Task: estimate the DFT-PBEsol result for tetragonal HfZrCN [P4/mmm].
Answer: Debye temperature from elastic constants 625.1 K

Task: estimate the DFT-PBEsol result for cubic Na<sub>4</sub>ClF<sub>3</sub> [Pm-3m].
Answer: Debye temperature from elastic constants 406.2 K

Task: estimate the DFT-PBEsol result for ZrTaC2 [P4/mmm].
Answer: Debye temperature from elastic constants 651.3 K

Q: What does DFT-PBEsol give for trigonal AlBNP [P3m1]?
A: The Debye temperature from elastic constants is 905.5 K.

Task: estimate the DFT-PBEsol result for marcasite-type FeSe2 [Pnnm].
Answer: Debye temperature from elastic constants 486.2 K
Experimentally, it has a Debye temperature of 366 K (calorimetric, low-temperature limit).

Task: estimate the DFT-r2SCAN result for TaMoN2 [P-6m2].
Answer: Debye temperature from elastic constants 606.3 K

Q: What does DFT-PBEsol give for tetragonal Ti<sub>2</sub>CN [P4/mmm]?
A: The Debye temperature from elastic constants is 984.5 K.

Q: What does DFT-PBEsol give for sudburyite (PdSb) [P6<sub>3</sub>/mmc]?
A: The Debye temperature from elastic constants is 236.4 K.

Task: estimate the DFT (LDA) result for wurtzite BP.
Answer: Debye temperature from elastic constants 1079 K
Experimentally, BP (adamantine, F-43m) has a Debye temperature of 975 K (single crystal).

Task: estimate the DFT-PBEsol result for TaZrGe2 [#123].
Answer: Debye temperature from elastic constants 319.6 K

Q: What does DFT-r2SCAN give for trigonal TaWN [P3m1]?
A: The Debye temperature from elastic constants is 242.0 K.

Q: What does DFT-PBEsol give for NbCo2Ga [P4/mmm]?
A: The Debye temperature from elastic constants is 448.2 K.